DFT results

- LaFeSi (space group I4_1md, No. 109): DFT-PBEsol net magnetization 0.5 μB/atom
- CuTi4AlSe8 (space group F-43m, No. 216): hybrid DFT (HSE06) calculated Eg 0.0 eV
- ordered MoSe1.5Te0.5 (space group P3m1, No. 156), -1.5% biaxial strain in the (0001) plane: PBE+D3(BJ) hole effective mass (harmonic mean over directions) 1.477 m₀, strain-induced change in total energy 6.158 meV/atom, mean in-plane stress σ∥ (positive = tensile) -3.247 GPa
- hexagonal WC: DFT-PBEsol frequency of the lowest Γ-point optical mode (negative values denote imaginary frequencies) 589.4 1/cm